Calculated properties

reduced-density amorphous InGaZnO4 (ρ = 5.24 g cm⁻³), O atom (bonded to 1 In, 2 Ga and 1 Zn; to 2 Ga and 1 Zn without the defect; 2.51 Å from the defect) at interstitial H (charge -1; as H on metal; nearest metals Ga at 1.6 Å, Zn at 2.4 Å, Zn at 2.4 Å, Zn at 2.8 Å and In at 3.0 Å) by LAK on r2SCAN geometries (remark: such values missed their lab check; a learned potential made the glass; usually not the lowest form at this charge; the sign means little, as η is near 1) => nuclear quadrupole coupling constant C_Q of ¹⁷O -2.60 MHz